CsCu₂IBrCl (No. 11) by r2SCAN+rVV10 -> NN Cu–Cl separation 2.37 Å, NN Cu–Br separation 2.46 Å, NN Cu–I separation 2.64 Å, NN Cs–Cl separation 3.46 Å
C₈H₁₀N₄NiO₆ (No. 14) by r2SCAN+rVV10 -> NN O–H separation 0.98 Å, NN N–H separation 1.02 Å, NN C–H separation 1.07 Å, NN C–O separation 1.27 Å, NN C–N separation 1.31 Å, shortest C–C bond length 1.37 Å
TaNb₂Se₂S₄ (No. 156) by r2SCAN+rVV10 -> NN Nb–S separation 2.49 Å, NN Ta–Se separation 2.58 Å
Rb2NaFeO3 (Cmme) by r2SCAN+U -> NN Fe–O separation 1.88 Å, NN Na–O separation 2.38 Å, NN Rb–O separation 2.83 Å
Mg₂Ir₅GaSi₂ (No. 127) by DFT-r2SCAN -> NN Ir–Si separation 2.35 Å, NN Ir–Ga separation 2.63 Å, NN Mg–Si separation 2.66 Å
NdPdSb₂ (No. 129) by DFT-r2SCAN -> NN Pd–Sb separation 2.69 Å, shortest Sb–Sb bond length 3.17 Å, NN Nd–Sb separation 3.32 Å
Zr3Ni2PtAl3 (P-62m) by DFT-r2SCAN -> NN Ni–Al separation 2.52 Å, NN Pt–Al separation 2.58 Å, NN Zr–Ni separation 2.78 Å
Y7Pt2S2 (Imm2) by DFT-r2SCAN -> NN Y–Pt separation 2.84 Å, NN Y–S separation 2.88 Å
K₂AcRhO₅ (No. 71) by DFT-r2SCAN -> NN Rh–O separation 1.90 Å, NN K–O separation 2.70 Å, NN Ac–O separation 2.71 Å
Fe₂RuIr₆ (No. 2) by DFT-r2SCAN -> NN Fe–Ir separation 2.64 Å, shortest Ir–Ir bond length 2.65 Å, NN Fe–Ru separation 2.67 Å
LaPt3B (Imma) by DFT-r2SCAN -> NN Pt–B separation 2.20 Å, NN La–Pt separation 3.10 Å
Sr₄SiAt₄ (No. 12) by r2SCAN+rVV10 -> NN Sr–Si separation 3.03 Å, NN Sr–At separation 3.43 Å
La4Ag2InGa (R-3m) by DFT-r2SCAN -> NN La–Ga separation 3.18 Å, NN La–Ag separation 3.23 Å, NN La–In separation 3.39 Å
CsY2InSe4 (P-6m2) by r2SCAN+rVV10 -> NN Y–Se separation 2.87 Å, NN In–Se separation 3.28 Å, NN Cs–Se separation 3.54 Å
Cs₄CuP₂ (No. 166) by r2SCAN+rVV10 -> NN Cu–P separation 2.15 Å, NN Cs–P separation 3.54 Å, NN Cs–Cu separation 3.63 Å
V6GaSn (Amm2) by DFT-r2SCAN -> shortest V–V bond length 2.52 Å, NN V–Ga separation 2.63 Å, NN V–Sn separation 2.68 Å